Calculated properties

OH-terminated amorphous HfO$_2$ (6.7 OH nm⁻²), surface O atom (bonded to 2 H and Hf; donating an H bond to Cl, donating an H bond to O; 2.8 Å below the adsorbate-free surface's top heavy atom) beside intact adsorbed TiCl4, adsorption density 0.84 nm⁻² by r2SCAN+rVV10 (remark: one small patch, and a learned potential made the glass; a bond of the surface opens) → min. O-H bond distance 0.98 angstrom, maximum O–H bond length 0.99 angstrom, O-Hf bond distance 2.27 angstrom, H-bond distance between its own H and the accepting O atom 1.79 angstrom, H-bond distance between its own H and the accepting Cl atom 2.15 angstrom